First-principles data

transition-state theory on HSE06-D3(BJ)//r2SCAN+rVV10 run on LaF3 (0001) surface, ligand transfer F* + NbCl5 → Cl* + NbFCl4, which hands Cl to a top La atom (originally bonded to 9 F), 1.33 nm² cell (remark: r2SCAN+rVV10 missed its lab check on barriers; a higher saddle may lie on the way; a lower path may exist; the products lie above the transition state) finished: log10 of the rate constant of crossing the barrier in s⁻¹ (from the adsorbed state, 150 °C) = 0.7, log10 of the rate constant of crossing the barrier in s⁻¹ (from the adsorbed state, 250 °C) = 2.8, log10 of the rate constant of crossing the barrier in s⁻¹ (from the adsorbed state, 350 °C) = 4.2
transition-state theory on r2SCAN+rVV10 run on otherwise clean Si(001)-2×1, strained by +1.5% in its plane, reaction SiH2Cl* → SiHCl* + H* (decomposition of an adsorbed fragment; the group's H moves to a surface Si atom that is two bonds from its site) at the two atoms of one dimer (Si-SiH2Cl and Si-Cl), 2.44 nm² cell (remark: this method missed its lab check on barriers; a bare dimer is flat rather than buckled in some state; a spin crossing wasn't calculated; on this stretched face a flat dimer may be lower; the reference surface relaxed to a lower form) finished: log10 of the rate constant of crossing the barrier in s⁻¹ (400 °C) = 6.8, log10 of the rate constant of crossing the barrier in s⁻¹ (600 °C) = 8.2, log10 of the rate constant of crossing the barrier in s⁻¹ (800 °C) = 9.2, log10 of the rate constant of crossing the barrier in s⁻¹ (1000 °C) = 9.8
transition-state theory on RPBE//r2SCAN+rVV10 run on hydroxylated (0001) slab of hexagonal La2O3 bearing 10.0 OH per square nanometer of surface, reaction O-TiCl3* + H2O → O-TiCl2(OH)* + HCl (co-reactant's ligand exchange; following O-H* + TiCl4 → O-TiCl3* + HCl; the grafted Ti is bonded to one O and two OH of the surface), 1.20 nm² cell (remark: r2SCAN+rVV10 missed its lab check on barriers; the barrier may be largely the molecule's release from another site) finished: log10 of the rate constant of crossing the barrier in s⁻¹ (from the adsorbed state, 400 °C) = 8.0
transition-state theory on ωB97M-V//r2SCAN+rVV10 run on hydroxylated monoclinic HfO2(-111) with 2.3 singly coordinated (terminal) OH, 2.3 bridging OH and 2.3 H2O per nm², reaction O-H* + InMe3 → O-InMe2* + CH4 (first ligand exchange), 1.31 nm² cell (remark: r2SCAN+rVV10 missed its lab check on barriers; other bonds change too) finished: log10 of the rate constant of crossing the barrier in s⁻¹ (from the adsorbed state, 100 °C) = 4.8, log10 of the rate constant of crossing the barrier in s⁻¹ (from the adsorbed state, 200 °C) = 6.6, log10 of the rate constant of crossing the barrier in s⁻¹ (from the adsorbed state, 300 °C) = 7.8, log10 of the rate constant of crossing the barrier in s⁻¹ (from the adsorbed state, 400 °C) = 8.7